Calculated properties

compound	case	theory	remark	mean reaction energy (from zero up to this coverage) [eV]
O-adsorbed cubic TaN(100) (θ = 20.8 O/nm², initially adsorbate-free surface)	reaction O(g) → O(surface), simulation cell with a 0.77 nm² cross-section parallel to the surface	RPBE//r²SCAN+rVV10	not checked against measurements; a rebuilt layer, which a real surface needn't reach; r2SCAN+rVV10's magnetism here may be an artefact; the slab may be too thin; the starting surface has a lower form	-6.77